First-principles data

RbBrF6 [No. 166] by TM → V/N 15.6 A^3/atom
silver copper indium sulfide AgCu2InS4 [No. 121] by BEEF-vdW → density of states within about 0.2 eV of the Fermi energy 0.775 states/eV per atom